Calculated properties

Within r2SCAN+SOC, substitutional barium on the potassium site in KNaSr2Cl6 (R3) (substitution level 1/4) (remark: doubtful: it includes the strain energy of another functional's geometry) is found to have a substitution energy of 1.02 eV.

Within DFT-PBEsol, substitutional selenium on the boron site in AlB2-type TiB2 (P6/mmm) (substitution level 1/16) is found to have a substitution energy of 6.28 eV.

Within SCAN+rVV10, Pd substituting for Cu (site 6 of 6) in Cu11Sb3 (Pm) (1 in 22) (remark: doubtful: it includes the strain energy of another functional's geometry) is found to have a substitution energy of -0.69 eV.

Within DFT-HSE06, substitutional copper on the nickel site (site 2 of 3) in Pt5Ni7 (C2/m) (substitution level 1/21) (remark: doubtful: it includes the strain energy of another functional's geometry) is found to have a substitution energy of 0.58 eV.

Within DFT-PBEsol, substitutional aluminum on the platinum site (site 1 of 3) in Zr3Pt4 (R-3) (substitution level 1/16) is found to have a substitution energy of 1.26 eV.

Within MACE-MPA-0 (machine-learned potential), substitutional tungsten on the molybdenum site (next to 2 Mo and 6 Ta) in TaMo2 (P-3m1) (substitution level 1/24) is found to have a substitution energy of 0.14 eV.

Substitutional silicon on the aluminum site (site 2 of 2) in In4Al2NP5 (Pm) (substitution level 1/4) was studied in optB88-vdW (remark: doubtful: it includes the strain energy of another functional's geometry), where its substitution energy equals 1.61 eV.

Within r2SCAN-L, substitutional titanium on the vanadium site in VCrB2 (Amm2) (substitution level 1/7) (remark: doubtful: it includes the strain energy of another functional's geometry) is found to have a substitution energy of -0.19 eV.